DFT results

TaNi2Al3 (P4/mmm) by r²SCAN → density of states within about 0.2 eV of the Fermi level 0.365 states/eV per atom
Ir₃RuCu₂ (P4mm) by r²SCAN → density 16.74 g/cm³, mean distance to the nearest neighbour 2.597 Å, lattice constant a 2.709 Å, lattice constant c 10.88 Å, mean distance from the Ru site to its 12 nearest neighbours 2.696 Å
Au5Ag4Bi (P3m1) by HSE06 → density of states within about 0.2 eV of the Fermi level 0.236 states/eV per atom
Al6N5P (R3) by PBEsol → static dielectric constant 10.4
hafnium monosilicide (Cmmm) by optB88-vdW → density of states within about 0.2 eV of the Fermi level 0.458 states/eV per atom, mean Fermi velocity 5.014 10⁵ m/s
ordered CdS₀.₆Se₀.₄ (Immm), under +1.5% shear between [001] and [100] by HSE06 → calculated band gap 0.61 eV
MgCdC2N4 (R-3m) by evGW0@r2SCAN → calculated smallest direct gap 5.236 eV
Rb₂Li₄UO₆ (P3̄m1) by PBEsol+U+D3(BJ) → calculated band gap 3.28 eV
Co₄PdPt₃ (Cm) by PBEsol → shortest distance from Pt to its first shell of neighbours 2.574 Å, longest distance from Pt to its first shell of neighbours 2.871 Å
Co4AgAl5 (P4/mmm) by r²SCAN → formation energy -0.44 eV per atom
Os₂Fe₄GaSn (Amm2) by PBEsol → lattice constant a 4.276 Å, lattice constant b 5.348 Å, lattice constant c 9.330 Å, density 12.33 g/cm³, mean distance to the nearest neighbour 2.533 Å, shortest distance from Os to its first shell of neighbours 2.566 Å
Mn₂HfWO₈ (Cmmm) by r²SCAN → net magnetic moment 0.67 μB per atom
HfTiZr₄In₄ (P4/m) by rVV10 (remark: doubtful: the run may have ended in a false, metastable or unconverged electronic or spin state) → density of states within about 0.2 eV of the Fermi level 1.388 states/eV per atom, largest spin moment on one atom 0.000 μB
CsRbAg₆Te₄ (C2/m), +1.6% [001] uniaxial strain by PBEsol → mean electron effective mass 0.68 electron masses
BaWN₃ (C2/m) by HSE06 → calculated band gap 2.04 eV
BiTeS (C2/m), biaxially strained by +2% in the (001) plane by PBEsol → energy relative to the unstrained cell 3.831 meV/atom, mean in-plane stress, positive in tension 0.967 GPa
TaNb₅W₄Co₂ (I4mm) by PBEsol → density of states within about 0.4 eV of the Fermi level 0.912 states/eV per atom
In₂AlGaSe₆ (P1) by PBEsol → calculated band gap 0.93 eV
SrNiTeO₆ (P312) by r²SCAN → elastic constant C13 62.44 GPa, elastic constant C33 135.1 GPa, elastic constant C44 46.33 GPa, Poisson's ratio (Hill average) 0.290, longitudinal speed of sound in a polycrystal 5.980 km/s, transverse speed of sound in a polycrystal 3.253 km/s
TbFe₄Au (F4̄3m) by PET-OMat-S (machine-learned potential) → longitudinal speed of sound in a polycrystal 4.274 km/s, transverse speed of sound in a polycrystal 2.335 km/s, elastic Debye temperature 313.8 K
Hf₂Ge (I4/mcm), biaxially strained by -0.8% in the (110) plane by HSE06 → volume 19.1 Å³ per atom
CCl₃F₃Ge (C2/m) by GW (G₀W₀@r2SCAN) → calculated smallest direct gap 8.750 eV
InAl₇N₂Sb₆ (Pmm2) by PBEsol → volume 23.0 Å³ per atom
Sc₃Ni (Cmcm), biaxially strained by -4.5% in the (001) plane by MACE-MPA-0 (machine-learned potential) → volume 19.8 Å³ per atom